| Formula | Case | Functional | Remark | Result |
|---|---|---|---|---|
| the gas-phase dissociative ionization e⁻ + AlClI → AlI⁺ + Cl + 2 e⁻ | - | ωB97M-V//ωB97X-D3(BJ) | not checked against measurements | thermochemical threshold energy at 0 K 11.72 eV |
| the reaction WCl5* + B* → WCl4* + BCl* on W(110) | - | harmonic transition-state theory on rev-vdW-DF2 | this method missed its lab check on barriers; the barrier may be far too high, as the path may not begin at the reactant's lowest pose; only an estimate, as no saddle converged | log10 of the forward rate constant in s⁻¹ (200 °C, per site at unit coverages) 6.6; log10 of the forward rate constant in s⁻¹ (300 °C, per site at unit coverages) 7.5; log10 of the forward rate constant in s⁻¹ (400 °C, per site at unit coverages) 8.2; log10 of the backward rate constant in s⁻¹ (300 °C, per site at unit coverages) 4.2 |
| tetragonal (P42/nmc) ZrO2 with La on 12.5% of the cation sites and compensating vacancies on 3.12% of the O sites, with the dopants filling adjacent cation planes in turn, normal to the polar phase's a axis | unstrained Zr28La4O62 supercell | r2SCAN+rVV10 | the tetragonal cell is distorted, and is tetragonal only on average | volume per cation site 34.94 Å³ |
| Σ5 (310)[001] symmetric tilt grain boundary in rock-salt ZrN | - | RPBE | not checked against measurements | work of separation 1.49 J/m² |
| the reaction BH2N(CH3)2* → N(CH3)2* + BH2* on Mo(321) | - | RPBE//rev-vdW-DF2 | not checked against measurements | reaction energy (each species adsorbed separately) -0.61 eV |
| a-SiCN:H (39 at.% H, Si36N22C28H54) | one NH3 molecule, at the bottleneck of one simulation cell, centered 1.88 Å from the nearest atom of the unperturbed glass, shortest guest–host contact H···H 1.65 Å | PBE0-D3(BJ) on r2SCAN+rVV10 geometries | not checked against measurements; the glass is a bond-switching model; a lower path may be missing | barrier to permeation (highest point of the easiest path through the glass, relative to the free gas) 0.07 eV; barrier to diffusion (highest point of the easiest path through the glass, relative to the lowest site) 1.50 eV |
| (0001) slab in vacuum with 6 cation layers cleaved from bulk wurtzite AlN (space group P6_3mc) | 2×2 supercell, 3 NH2⁻ adsorbed on the positive surface and as many H⁺ on the negative surface per 33 Å² cell | one-shot HSE06 on r2SCAN+rVV10 orbitals and geometries | this method missed its lab check; sensitive to the arrangement of H; the k-mesh can miss a band edge | ionisation energy (from the bulk band edge, polarization's positive face) 6.38 eV; ionisation energy (from the bulk band edge, polarization's negative face) 4.82 eV |
| cleavage of the B–O bond in the borosilicate glass model cluster B(OH)2-OSi(OH)3 by aqueous NH3 | microsolvated by 3 extra waters, 1 mol/L etchant, associative route | ωB97M-V/SMD//B3LYP-D4 | this method missed its lab check | gas-phase electronic part of the Gibbs energy barrier at 25 °C 31.9 kJ/mol; continuum solvation part of the Gibbs energy barrier at 25 °C -11.5 kJ/mol; zero-point part of the Gibbs energy barrier at 25 °C 16.4 kJ/mol; thermal enthalpy part of the Gibbs energy barrier at 25 °C -6.3 kJ/mol; entropic (-TΔS) part of the Gibbs energy barrier at 25 °C 66.9 kJ/mol |